Q: What does r2SCAN give for O at a vacancy of Pt near Pt on Al's site in Pt$_2$Al$_3$ [No. 164] (replacing one 1a Al atom)?
A: The distance from the O defect atom to the nearest Pt site of the perfect lattice is 1.29 Å.